{"compound": "4H-carborundum", "space_group": "P63mc, hexagonal", "system": "O on the C site next to a Si vacancy defect, 4H polytype, charge -1, spin 1/2, on the hexagonal site of C and the quasi-cubic site of Si, about C1 symmetry, nucleus: Si with 4 C at 1.84 to 1.90 Å, 1.84 Å from the atom with the most spin", "method": "r²SCAN on HSE06 geometries", "net spin on the atom (in its Voronoi cell) [electrons]": 0.011}
{"compound": "diamond cubic elemental silicon", "space_group": "Fd-3m, cubic", "system": "As on a lattice site next to a single vacancy, charge 0, spin 1/2, about Cs symmetry, nucleus: Si with 3 Si at 2.36 to 2.49 Å, 3.66 Å from the atom with the most spin, mean of 2 alike", "method": "PBEsol on HSE06 geometries", "net spin on the atom (in its Voronoi cell) [electrons]": 0.029}